Simulation summary

Crystal, Symmetry, Method, Result
Cd₆GeTe₈, "F4̄3m, #216", r2SCAN+rVV10, bulk elastic modulus 32 GPa
NaCu₁₅Zn₈Sn₈S₃₂, "P4̄, #81", r2SCANh, average volume per atom 20.1 Å³ per atom